Calculated properties

α-cristobalite SiO2(101) slab bearing 4.9 single silanols (≡Si-OH) per square nanometer of surface, band of the Si-O stretch of OH bonded to Hf and Si (mixed with the torsion of OH bonded to Si; 2 modes per cell) at the reacting site after the step O-HfCl3* + H2O → O-HfCl2(OH)* + HCl (earlier: HfCl4 binds at O-H and loses Cl as HCl), 1.6 nm² supercell by rev-vdW-DF2 (remark: the product may have lower forms) -> average interatomic distance in the bonds that stretch 1.689 Å